compound & space group & case & method & result \\
\hline
RuPtCoO$_{6}$ & P$\bar{3}$1c & at a temperature of 300 K & r2SCAN+U & phonon frequency below which 50% of the heat is carried 74 cm-1; phonon frequency below which 90% of the heat is carried 178 cm-1 \\
AlAuCa & Pnma & - & PBEsol+SOC & resistivity ρ$_{a}$ at T = 300 K 34 μΩ cm; 300 K resistivity in the b direction 20 μΩ cm; ρ$_{c}$(300 K) 28 μΩ cm \\
CdK$_{6}$O$_{4}$ & P6$_{3}$mc & - & r²SCAN & lattice vibrational free energy at 50 K 33 meV per atom; lattice vibrational free energy at 100 K 30 meV per atom; lattice vibrational free energy at 200 K 11 meV per atom; lattice vibrational free energy at 298 K -18 meV per atom; lattice vibrational free energy at 600 K -150 meV per atom; lattice vibrational free energy at 1000 K -383 meV per atom \\
AlKTe$_{2}$ & I4/mcm & at a temperature of 600 K & r2SCAN+rVV10 & median group velocity of heat-carrying phonons along the direction of highest thermal conductivity 1.5 km/s; median lifetime of heat-carrying phonons along the direction of highest thermal conductivity 3.7 ps \\